{"formula": "two-atom system of uncharged Zr and Ag in free space", "case": "lowest state found, E_int/V_nn, with V_nn the nuclear repulsion energy", "xc": "scalar-relativistic r2SCAN", "remark": "not checked against measurements; r2SCAN's free Zr atom has a configuration that isn't the lowest in CCSD(T)", "screening function at r = 1.8 Å": 0.000359, "screening function at r = 2 Å": 0.000101, "screening function at r = 2.2 Å": -4.24e-05, "screening function at r = 2.4 Å": -0.000120}